First-principles data

Q: What does PBEsol give for LiInMn4Rh6 in I4/mmm?
A: The D(E) averaged from about 0.4 eV below to about 0.4 eV above E_F is 0.813 states/eV per atom, the spin polarization P close to the Fermi level is 65.55 %, the largest single-site spin moment (m_max) is 3.159 μ_B and the E_mix (ref. InMn2Rh3 and LiMn2Rh3, both P4/mmm) is -24.49 meV per atom.

Q: What does HSE06 give for Sn2Si7C in R3m?
A: The D(E) averaged from about 0.4 eV below to about 0.4 eV above E_F is 0.070 states/eV per atom.

Q: What does PBEsol give for Nb4SiBi2 in I4/mcm?
A: The D(E) averaged from about 0.4 eV below to about 0.4 eV above E_F is 0.585 states/eV per atom, the arithmetic mean of the Voigt and Reuss shear moduli is 74.91 GPa, the Young's modulus E in the Hill approximation is 187.7 GPa, the elastic stiffness constant C11 is 196.2 GPa, the elastic stiffness constant C12 is 74.00 GPa and the elastic stiffness constant C13 is 83.39 GPa.

Task: estimate the r2SCAN result for a neutral vanadium-on-cobalt antisite in CoVS3 in P21/m (simulation box of 30 atoms) (remark: doubtful).
Answer: D(E) averaged from about 0.4 eV below to about 0.4 eV above E_F 0.402 states/eV per atom, spin polarization P close to the Fermi level 39.25 %, total magnetic moment per cell 8.006 μ_B and largest single-site spin moment (m_max) 1.690 μ_B

Q: What does PBEsol give for a neutral Y-on-In antisite (next to 6 Pd) in YPtPdIn in P-3m1 (32-atom cell)?
A: The D(E) averaged from about 0.4 eV below to about 0.4 eV above E_F is 0.507 states/eV per atom.

Q: What does HSE06 give for La5NiTe2 in Pbam?
A: The D(E) averaged from about 0.4 eV below to about 0.4 eV above E_F is 0.929 states/eV per atom.

Task: estimate the PBEsol result for a cobalt atom occupying a nickel lattice site (site 1 of 3) in MnFe3Ni3 in R3m (doped with 16.7% cobalt) (remark: doubtful).
Answer: D(E) averaged from about 0.4 eV below to about 0.4 eV above E_F 1.461 states/eV per atom, spin polarization P close to the Fermi level -17.89 %, total magnetic moment per cell 9.28 μ_B and largest single-site spin moment (m_max) 1.571 μ_B

Task: estimate the HSE06 result for Nb2VWC3 in R3m.
Answer: D(E) averaged from about 0.4 eV below to about 0.4 eV above E_F 0.272 states/eV per atom

Q: What does PBEsol give for a neutral Hf vacancy in HfIrGe in Pnma (24-atom cell)?
A: The D(E) averaged from about 0.4 eV below to about 0.4 eV above E_F is 0.466 states/eV per atom.

Task: estimate the PBEsol result for a neutral aluminum-site vacancy (site 2 of 5) in ZnGa3Al12 in P4/mmm (simulation box of 32 atoms).
Answer: D(E) averaged from about 0.4 eV below to about 0.4 eV above E_F 0.410 states/eV per atom

Q: What does HSE06 give for Ga substituting for Al in HfRhPtAl in I-4m2 (1 in 8)?
A: The D(E) averaged from about 0.4 eV below to about 0.4 eV above E_F is 0.153 states/eV per atom.

Task: estimate the r²SCAN+D3(BJ)-ATM+SOC result for a cadmium atom occupying a silver lattice site in LaPt4Ag in F-43m (on 1 of 4 sublattice sites).
Answer: D(E) averaged from about 0.4 eV below to about 0.4 eV above E_F 0.544 states/eV per atom

Task: estimate the HSE06 result for a magnesium atom occupying an indium lattice site in Lu2Ni2In in P4/mbm (on 1 of 6 sublattice sites).
Answer: D(E) averaged from about 0.4 eV below to about 0.4 eV above E_F 0.456 states/eV per atom

Task: estimate the r2SCAN result for LiLaGe2 in Pnma.
Answer: D(E) averaged from about 0.4 eV below to about 0.4 eV above E_F 0.253 states/eV per atom

Task: estimate the PBEsol result for YNiIn in P31m.
Answer: D(E) averaged from about 0.4 eV below to about 0.4 eV above E_F 0.712 states/eV per atom

Q: What does PBEsol give for substitutional bromine in diamond cubic Sn (on 1 of 32 sublattice sites)?
A: The D(E) averaged from about 0.4 eV below to about 0.4 eV above E_F is 0.184 states/eV per atom.

Task: estimate the LDA result for a neutral O interstitial in Mg2YPd3 in P4/mmm (24-atom cell).
Answer: D(E) averaged from about 0.4 eV below to about 0.4 eV above E_F 0.389 states/eV per atom

Task: estimate the HISS result for Ti2NbTa2C5 in R-3m.
Answer: D(E) averaged from about 0.4 eV below to about 0.4 eV above E_F 0.221 states/eV per atom

Task: estimate the r2SCAN result for Ge substituting for Al (site 2 of 2) in D022 NbAl3 in I4/mmm (1 in 27).
Answer: D(E) averaged from about 0.4 eV below to about 0.4 eV above E_F 0.154 states/eV per atom

Q: What does HSE06 give for Y3In4 in R-3?
A: The D(E) averaged from about 0.4 eV below to about 0.4 eV above E_F is 0.532 states/eV per atom.

Q: What does HSE06 give for a sulfur atom occupying a carbon lattice site in Nb2GaC MAX phase in P63/mmc (on 1 of 8 sublattice sites)?
A: The D(E) averaged from about 0.4 eV below to about 0.4 eV above E_F is 0.356 states/eV per atom.

Q: What does r²SCAN+SOC give for a zirconium atom occupying a scandium lattice site in YScCu2Ga2 in P-3m1 (on 1 of 6 sublattice sites)?
A: The D(E) averaged from about 0.4 eV below to about 0.4 eV above E_F is 0.488 states/eV per atom.

Q: What does HISS give for La2FeIr3P4 in P-4m2?
A: The D(E) averaged from about 0.4 eV below to about 0.4 eV above E_F is 0.296 states/eV per atom.

Task: estimate the r2SCAN result for a germanium atom occupying an aluminum lattice site in AuAl in P-6m2 (on 1 of 12 sublattice sites).
Answer: D(E) averaged from about 0.4 eV below to about 0.4 eV above E_F 0.266 states/eV per atom